First-principles data

Calculations on the reaction O-GeF3* + H2O → O-GeF2(OH)* + HF (co-reactant's ligand exchange; following O-H* + GeF4 → O-GeF3* + HF; the grafted Ge is bonded to one O of the surface) on α-cristobalite SiO2(101) with 4.9 single silanols per nm² (1.63 nm² cell) with RPBE//r²SCAN+rVV10 (remark: r2SCAN+rVV10 missed its lab check on barriers; a higher saddle may lie on the way) yield an activation barrier (from the adsorbed state) of 0.51 eV, a transition-state energy (relative to the separated reactants) of 0.33 eV, a reverse barrier (from the adsorbed products) of 0.50 eV and an overall barrier (largest rise from any state to a later one, desorption included) of 0.51 eV.